First-principles data

Q: What does r2SCAN+U shifted to the HSE06 gap give for monoclinic CsMoF4 (P2_1/c)?
A: The RI (long-wavelength limit) is 1.60, the optical dielectric constant is 2.56, the refractive index at 589 nm is 1.62, the Δn(λ → ∞) is 0.019, the optical anisotropy Δn (589 nm) is 0.018 and the Abbe number (νd) is 51.

Task: estimate the r2SCAN result for orthorhombic LaCu5Zn7 (Imm2).
Answer: V/N 14.6 Å³/atom

Q: What does r2SCAN+rVV10 give for C8H11FeO5 (P21/m)?
A: The B0 is 26 GPa.

Task: estimate the HSE06 result for monoclinic Li3Al2RhO6 (C2/m).
Answer: calculated electronic band gap 4.44 eV